PBEsol predicts that a neutral Al-on-In antisite defect (Al<sub>In</sub>) (site 1 of 2) in In<sub>3</sub>Al<sub>2</sub>GaN<sub>6</sub> (Cm) (36-atom cell, from the pure elements) has a formation enthalpy of -3.16 eV.
PW91 gives a N dopant on an O site (N<sub>O</sub>) (next to 4 Al) in Al<sub>4</sub>SiO<sub>8</sub> (C2/m) (6.25% N) a calculated width of the largest electronic gap close to E<sub>F</sub> of 3.785 eV. As measured, undoped Al4SiO8 (mullite, Pbam) has a band gap of 7.7 eV (single crystal, electron energy loss).
PBE0@PBE gives a two-dimensional crystal of ordered Hf<sub>0.5</sub>Zr<sub>0.5</sub>S<sub>2</sub> (C2/m) (1 layer) a calculated E<sub>g</sub>^dir of 2.775 eV.
revPBE predicts that δ-AuSn (remark: doubtful) has an electronic density of states near the Fermi level (within about 0.4 eV) of 0.354 states/eV per atom.
AM05 gives TiTaSi<sub>4</sub>(110) (F222) (4.1 Å film) a workfunction of 3.88 eV.
rVV10 gives a Pb dopant on a Bi site (Pb<sub>Bi</sub>) in BiSbTe<sub>3</sub> (R3m) (1 in 7) an a-axis length of 4.434 Å, a length of lattice vector c of 31.08 Å, a ⟨d⟩ from the doped site to its 6 NNs of 3.273 Å and a ΔV<sub>atom</sub>/V<sub>atom</sub> of -0.481 %.
SevenNet-0 (machine-learned potential) predicts that a neutral O interstitial in zinc-blende ZnS (F-43m) (32-atom cell, S-rich) has a formation enthalpy of 0.13 eV.
PBE+D3(BJ) gives ordered BiSbS<sub>1.5</sub>Te<sub>1.5</sub> (Cm) a formation energy per atom of -0.25 eV per atom.
LDA predicts that NaLi2Sb (P63mc) has a CBM effective mass of 0.33 m0.
PBEsol gives Rb2H4ZnCdO2I6 (P1) a CBM effective mass of 0.31 m0.
PBE+D3(BJ) gives a two-dimensional crystal of BiInSb<sub>2</sub>Te<sub>6</sub> (Cm) (1 layer) (remark: doubtful) an IP of 5.10 eV.
PBE+D3(BJ) gives KAgTe(100) (P4/nmm) (11.8 Å film) an EA of 2.59 eV.